Simulation summary

According to r2SCAN+rVV10, KTlBa2I6 (No. 146) has a formation energy of -1.66 eV atom⁻¹.

At the r2SCAN+rVV10 level, La3RuBi (Pnma) shows a formation energy of -0.73 eV atom⁻¹.

At the DFT-r2SCAN level, Ca2RhAg3 (R-3m) shows a formation energy of -0.29 eV atom⁻¹.

At the DFT-r2SCAN level, CaLa2Ni4Al2 (No. 12) shows a formation energy of -0.41 eV atom⁻¹.

At the r2SCAN+rVV10 level, CsBiSnTe3 (No. 11) shows a formation energy of -0.59 eV atom⁻¹.

According to r2SCAN+rVV10, Na4La3BiS8 (R-3m) has a formation energy of -1.82 eV atom⁻¹.

At the DFT-r2SCAN level, TiCoIrSn (No. 216) shows a formation energy of -0.54 eV atom⁻¹.

At the DFT-r2SCAN level, Hf2CrAl3 (No. 166) shows a formation energy of -0.42 eV atom⁻¹.

According to DFT-r2SCAN, Y2Pd8As (No. 123) has a formation energy of -0.80 eV atom⁻¹.

According to r2SCAN+rVV10, Ba2GaSbS5 (No. 36) has a formation energy of -1.48 eV atom⁻¹.

At the r2SCAN+rVV10 level, AgAlBrCl3 (No. 1) shows a formation energy of -1.33 eV atom⁻¹.

According to DFT-r2SCAN, KSrB5O9 (No. 14) has a formation energy of -2.74 eV atom⁻¹.

At the DFT-r2SCAN level, Rh2Cm5O12 (C2/m) shows a formation energy of -2.68 eV atom⁻¹.

At the r2SCAN+rVV10 level, Rb2HgNp2Se6 (No. 12) shows a formation energy of -1.30 eV atom⁻¹.

At the DFT-r2SCAN level, Ba3InRuIrO9 (No. 186) shows a formation energy of -2.08 eV atom⁻¹.

At the r2SCAN+rVV10 level, Y4IrCl5 (C2/m) shows a formation energy of -2.01 eV atom⁻¹.

According to DFT-r2SCAN, NdRu2B2 (No. 70) has a formation energy of -0.58 eV atom⁻¹.

At the r2SCAN+rVV10 level, CaSe4Br6 (No. 2) shows a formation energy of -0.65 eV atom⁻¹.

According to DFT-r2SCAN, BaRh2Ga3 (No. 63) has a formation energy of -0.72 eV atom⁻¹.

According to DFT-r2SCAN, MnAu8Zn2 (No. 12) has a formation energy of -0.18 eV atom⁻¹.

At the DFT-r2SCAN level, Ni2PdGe2 (No. 6) shows a formation energy of -0.28 eV atom⁻¹.

According to DFT-r2SCAN, potassium hexafluorotantalate (No. 132) has a formation energy of -3.51 eV atom⁻¹.

At the r2SCAN+rVV10 level, La3CBi (No. 221) shows a formation energy of -0.66 eV atom⁻¹.

According to r2SCAN+rVV10, SrAgSb2 (No. 129) has a formation energy of -0.58 eV atom⁻¹.

At the r2SCAN+rVV10 level, K2ReBr4F2 (No. 12) shows a formation energy of -1.69 eV atom⁻¹.

According to r2SCAN+U, V4O5F7 (No. 4) has a formation energy of -2.77 eV atom⁻¹.

According to r2SCAN+rVV10, K2HgGeBr6 (No. 146) has a formation energy of -1.11 eV atom⁻¹.

According to DFT-r2SCAN, Ta4Nb5W (No. 123) has a formation energy of 0.00 eV atom⁻¹.

According to DFT-r2SCAN, Ca2Ni3Sn5 (No. 72) has a formation energy of -0.40 eV atom⁻¹.

At the DFT-r2SCAN level, CaHf4Ir5 (P4/mmm) shows a formation energy of -0.90 eV atom⁻¹.

According to r2SCAN+U, Pb2NiPdO6 (No. 146) has a formation energy of -0.96 eV atom⁻¹.

At the DFT-r2SCAN level, Mg3PtAl3Si2 (No. 189) shows a formation energy of -0.44 eV atom⁻¹.